Calculated properties

When Sr2RuNbO6 in I4/m, #87 ((001) biaxial strain, ε = -0.8%) is calculated with r²SCAN, the density of states within about 0.2 eV of the Fermi level is 0.273 states/eV per atom, the spin polarisation near the Fermi level is -99.65 %, the largest spin moment on one atom is 0.802 μB, the energy relative to the unstrained cell is 1.659 meV/atom and the mean in-plane stress, positive in tension is -2.620 GPa.
We ran optB88-vdW on TaMoS3Te in P3m1, #156 and found that its density of states within about 0.2 eV of the Fermi level is 0.729 states/eV per atom.
We ran WC on cubic SrNbO3 and found that its density of states within about 0.2 eV of the Fermi level is 0.236 states/eV per atom.
We ran GGA-PBE on a freestanding sheet of WSSe (using the PtSSe cell parameters) (remark: doubtful) and found that its density of states within about 0.2 eV of the Fermi level is 0.452 states/eV per atom.
We ran r2SCAN+D3(BJ) on Hf2TiSe4Te2 in P3m1, #156 (remark: doubtful) and found that its density of states within about 0.2 eV of the Fermi level is 0.158 states/eV per atom.
When ordered Sn0.5Ge0.5 in Imm2, #44 is calculated with r2SCAN+rVV10, the density of states within about 0.2 eV of the Fermi level is 0.067 states/eV per atom.
We ran GGA-PBEsol on Ta2GeTe in Imm2, #44 ((010) biaxial strain, ε = -1.5%) and found that its density of states within about 0.2 eV of the Fermi level is 0.245 states/eV per atom, its mean Fermi velocity is 3.638 10⁵ m/s, its energy relative to the unstrained cell is 6.387 meV/atom and its mean in-plane stress, positive in tension is -3.542 GPa.
When NbMo in Cmm2 is calculated with DFT-LDA, the density of states within about 0.2 eV of the Fermi level is 0.677 states/eV per atom.
When simple cubic Bi in Pm-3m, #221 is calculated with GGA-PBEsol, the density of states within about 0.2 eV of the Fermi level is 0.566 states/eV per atom and the mean Fermi velocity is 16.36 10⁵ m/s.
When NbSiC2 in P3m1, #156 ((0001) biaxial strain, ε = -2.4%) is calculated with LAK, the density of states within about 0.2 eV of the Fermi level is 0.220 states/eV per atom.
We ran DFT-LDA on ScBN2 in Amm2, #38 and found that its density of states within about 0.2 eV of the Fermi level is 0.071 states/eV per atom.
We ran BLYP on WC-type MoN and found that its density of states within about 0.2 eV of the Fermi level is 0.615 states/eV per atom and its mean Fermi velocity is 5.616 10⁵ m/s.